With DFT (PBEsol), we obtain for CaMgScWO6 in Cm a density of electronic states g(E) within roughly 0.2 eV on either side of the Fermi level of 0.432 states/eV per atom. Calculations on ordered Cs0.5K0.5InPb in #99 (+2.25% [100]/[001] shear strain) with HSE06 hybrid DFT (remark: doubtful) yield a density of electronic states g(E) within roughly 0.2 eV on either side of the Fermi level of 0.105 states/eV per atom. With r2SCAN meta-GGA, we obtain for CoNi2 in #139 a density of electronic states g(E) within roughly 0.2 eV on either side of the Fermi level of 0.823 states/eV per atom, a Fermi velocity averaged over the Fermi surface of 3.929 10⁵ m/s, a spin polarisation of the electronic states near the Fermi level of -63.50 % and a maximum atom-resolved spin moment of 1.975 μ_B. With r2SCAN meta-GGA, we obtain for ordered Ta0.25Nb0.75C in #221 a density of electronic states g(E) within roughly 0.2 eV on either side of the Fermi level of 0.348 states/eV per atom. Calculations on Ba2IrCu in #160 with HSE06 hybrid DFT yield a density of electronic states g(E) within roughly 0.2 eV on either side of the Fermi level of 0.343 states/eV per atom and a Fermi velocity averaged over the Fermi surface of 3.664 10⁵ m/s. With rMS-RPBEl, we obtain for Pt2NiCuAl2 in #160 (+6.75% [1-100]/[11-20] shear strain) a density of electronic states g(E) within roughly 0.2 eV on either side of the Fermi level of 0.522 states/eV per atom, a total energy per atom referenced to zero strain of 1.393 meV atom⁻¹ and a shear component of the stress tensor of 0.634 GPa. Calculations on Nb2Ti2C3 in #160 with r2SCAN meta-GGA yield a density of electronic states g(E) within roughly 0.2 eV on either side of the Fermi level of 0.435 states/eV per atom. Calculations on ZnPt2In in Pmm2 with DFT-LDA yield a density of electronic states g(E) within roughly 0.2 eV on either side of the Fermi level of 0.261 states/eV per atom and a Fermi velocity averaged over the Fermi surface of 10.73 10⁵ m/s.